Mn3Co4Ga (I4/mmm)
functional: r2SCAN
heat of formation: -0.14 eV/atom